rev-vdW-DF2 gives RuO(C$_{2}$H$_{4}$)F$_{3}$* → RuOF$_{3}$* + C$_{2}$H$_{4}$* on Ru(0001) (remark: this method missed its lab check; only an estimate, as no saddle converged; further bonds break past the saddle) an activation energy from the adsorbed reactant of 0.43 eV.